Simulation summary

Calculations on CaCu₄In (space group F4̄3m, #216) (after r2SCAN structural relaxation) with HSE06 + Boltzmann transport with a constant mean free path (remark: not checked against measurements) yield an orbital MR (B ⊥ I, Bλ = 100 T nm, three-axis average) of 1.0 %, an orbital MR (B ⊥ I, Bλ = 1000 T nm, three-axis average) of 35 %, a three-axis-averaged longitudinal orbital magnetoresistance at Bλ = 100 T·nm of 0.66 % and a three-axis-averaged longitudinal orbital magnetoresistance at Bλ = 1000 T·nm of 18 %.

With r2SCAN-D4//ωB97X-D3(BJ), we obtain for cleavage of the ReF₅–O bond in gas-phase ReOF₅ (remark: not checked against measurements) a bond dissociation energy at 0 K of 5.59 eV.

Calculations on the reaction CNH* → NH* + C* on N/Ti-terminated TiN(100) with rev-vdW-DF2 yield a breaking C-N bond distance at the TS of 2.27 Å, a magnitude of the TS imaginary frequency with the slab atoms held fixed of 176 cm-1, a total net Bader charge of the adsorbed species in the TS geometry of -0.62 e and a zero-point energy correction to the forward activation energy of -0.11 eV.

With r2SCAN on PBEsol geometries, we obtain for randomly placed Al atoms on Ti sites in Al3Ti (space group I4/mmm) (D022 structure, 3.1 per 100 lattice sites, or 12% of the Ti sites) a DOS at EF of 0.42 states/(eV atom).

With r2SCAN+rVV10, we obtain for polar orthorhombic (Pca21) ZrO₂ with Sc on 6.25% of the cation sites and compensating vacancies on 1.56% of the O sites (+2% biaxially strained (001) film, disorder represented by a single Zr₃₀Sc₂O₆₃ SQS, concerted polarization flip, polar and spacer layers exchanging roles) an average anion displacement relative to the cations of 0.492 Å and a path-averaged Z* per anion of -1.88 e.

With optB88-vdW//rev-vdW-DF2, we obtain for SiI₄* on Si-terminated NbSi₂(101̄2) (remark: the same calculation in rev-vdW-DF2 missed its lab check on binding energies; some starts fell apart, so it may be short-lived) an adsorption free energy in the harmonic approximation at 200 °C and 10 Pa of 0.32 eV, an adsorption free energy in the harmonic approximation at 300 °C and 10 Pa of 0.58 eV and an adsorption free energy in the harmonic approximation at 400 °C and 10 Pa of 0.84 eV.

Calculations on a Ru atom (in C8H8O2Ru; bonded to 4 C, and to O and 3 Mo of the surface) of reacted tricarbonyl(1,3-cyclohexadiene)ruthenium (split into C8H8O2Ru (on Mo and O) and CO (on Mo)) on (110) surface of molybdenum with a 2×1 superstructure of oxygen in threefold hollows at half-monolayer coverage (coverage = 0.89/nm2) with RPBE ΔSCF on r2SCAN+rVV10 geometries (remark: not checked against measurements; other products may be lower; less sure for a transition metal in a compound) yield a core-level Ru 3d5/2 binding-energy shift (relative to Ru bonded to 7 C in gaseous Ru(chd)(CO)3, after adding the adsorbate-free surface's work function) of -2.11 eV.

Calculations on the decomposition of CH₃OH* to CH₃O* + H* on the (0001) surface of ruthenium precovered with ethylbenzene at 1.3 molecules per square nanometer (1.59 nm² cell, PhEt: ethylbenzene) with RPBE//rev-vdW-DF2 (remark: not checked against measurements) yield a reaction energy at infinite separation of the adsorbed species of -0.40 eV.